{"formula": "B2 CaPd", "case": "(1 1 0) face, 14.7 Å film", "xc": "r²SCAN+D3(BJ)-ATM", "γ_surf [J m-2]": 0.95}
{"formula": "rocksalt InSe", "case": "(0 0 1) face, 8.7 Å film", "xc": "HSE06", "remark": "doubtful: it includes the strain energy of another functional's geometry", "γ_surf [J m-2]": 0.21}
{"formula": "TiAu2Zn2", "sg": "Cmcm", "case": "(1 1 0) face, 8.2 Å film", "xc": "vdW-DF-cx", "remark": "doubtful: it includes the strain energy of another functional's geometry", "γ_surf [J m-2]": 2.08}
{"formula": "CuIrS2", "sg": "R-3m", "case": "(11-20) face, 10.7 Å film", "xc": "r²SCAN", "γ_surf [J m-2]": 1.06}
{"formula": "MgTi4N5", "sg": "Immm", "case": "(0 1 0) face, 6.3 Å film", "xc": "r²SCAN", "γ_surf [J m-2]": 1.38}
{"formula": "Y2HfGa2", "sg": "P4/mbm", "case": "(1 0 0) face, 14.5 Å film", "xc": "r²SCAN", "γ_surf [J m-2]": 1.75}
{"formula": "BaBePH", "sg": "P3m1", "case": "(11-20) surface, 9.9 Å film", "xc": "HSE06", "γ_surf [J m-2]": 0.54}
{"formula": "Cu4Zn5", "sg": "I4/mmm", "case": "(110) surface, 11.2 Å film", "xc": "PBEsol", "γ_surf [J m-2]": 1.36}
{"formula": "La5Au", "sg": "P4/mmm", "case": "(110) surface, 5.3 Å film", "xc": "r²SCAN", "γ_surf [J m-2]": 0.73}
{"formula": "orthorhombic TlO4Cl", "case": "(0 0 1) face, 3.7 Å film", "xc": "HSEsol+SOC", "remark": "doubtful: it includes the strain energy of another functional's geometry", "γ_surf [J m-2]": 0.10}
{"formula": "ZrCu2Sn", "sg": "P6_3/mmc", "case": "(10-10) face, 7.4 Å film", "xc": "HSE06", "remark": "doubtful: it includes the strain energy of another functional's geometry", "γ_surf [J m-2]": 1.77}
{"formula": "Fe", "sg": "Fm-3m", "case": "(1 1 1) face, 5.9 Å film", "xc": "MEAM (force field)", "γ_surf [J m-2]": 2.09, "expt.": "Fe (α (bcc), Im-3m): mean surface energy 2.2 J/m²"}
{"formula": "RuCo4Ni2", "sg": "I4mm", "case": "(100) surface, 3.8 Å film", "xc": "r²SCAN", "remark": "doubtful", "γ_surf [J m-2]": 2.50}
{"formula": "Nb3Ir4Zn", "sg": "P4/mmm", "case": "(1 1 0) face, 4.0 Å film", "xc": "PBEsol", "γ_surf [J m-2]": 2.64}
{"formula": "9R Cu", "case": "(0001) face, 12.4 Å film", "xc": "HSEsol", "remark": "doubtful: it includes the strain energy of another functional's geometry", "γ_surf [J m-2]": 1.53, "expt.": "Cu (Fm-3m): mean surface energy 1.67 J/m² (solid-vapour, used for boundary data at 1065 C)"}
{"formula": "Cu2Al", "sg": "Cmcm", "case": "(0 0 1) face, 4.2 Å film", "xc": "MACE-MPA-0 (machine-learned potential)", "γ_surf [J m-2]": 1.06}
{"formula": "CsZnAs", "sg": "P-6m2", "case": "(11-20) surface, 4.2 Å film", "xc": "PBEsol+D3", "remark": "doubtful: it includes the strain energy of another functional's geometry", "γ_surf [J m-2]": 0.54}
{"formula": "SrPtAuAl5", "sg": "Imm2", "case": "(1 0 0) face, 8.2 Å film", "xc": "PET-OMAD-S (machine-learned potential)", "γ_surf [J m-2]": 1.11}
{"formula": "In4GaAs5", "sg": "I-4", "case": "(100) surface, 19.0 Å film", "xc": "MACE-MPA-0 (machine-learned potential)", "γ_surf [J m-2]": 0.70}
{"formula": "BaY2Ag3", "sg": "P4/mmm", "case": "(110) surface, 10.5 Å film", "xc": "PBEsol", "γ_surf [J m-2]": 0.84}
{"formula": "CsKSiH6", "sg": "F-43m", "case": "(1 1 0) face, 11.4 Å film", "xc": "MS-B86bl", "remark": "doubtful: it includes the strain energy of another functional's geometry", "γ_surf [J m-2]": 0.10}
{"formula": "Ga", "sg": "Cmcm", "case": "(0 1 0) face, 4.0 Å film", "xc": "WC", "remark": "doubtful: it includes the strain energy of another functional's geometry", "γ_surf [J m-2]": 0.80, "expt.": "Ga (Cmce): mean surface energy 0.77 J/m² (293 K)"}
{"formula": "Ir6NiGa5", "sg": "Immm", "case": "(0 0 1) face, 6.4 Å film", "xc": "PET-OMat-S (machine-learned potential)", "γ_surf [J m-2]": 1.34}
{"formula": "Sr2Ag2ZrS5", "sg": "C2/m", "case": "(010) surface, 7.7 Å film", "xc": "HSE06", "γ_surf [J m-2]": 0.53}